r²SCAN predicts that rhombohedral Ra₂AcSbO₆ (R3̄) has a volume of 17.4 Å³/atom.